1. single Mo adatom on the Al(111) surface alloy with 25 at.% Pt in the outermost layer: r2SCAN+rVV10 (remark: the adatom is metastable, as it's lower once it enters or rearranges the surface; the added element's arrangement is assumed) energy change on exchange with a surface atom -2.277 eV
2. single copper adatom on a pseudomorphic palladium monolayer on copper (100): r2SCAN+rVV10 (remark: the adatom is partly embedded, or the surface buckles under it; probably depends on the cell's size; the added element's arrangement is assumed) energy change on exchange with a surface atom 0.410 eV
3. Sb adatom on Mo(211): r2SCAN+rVV10 (remark: the slab's magnetism may be an artefact) energy change on exchange with a surface atom 1.389 eV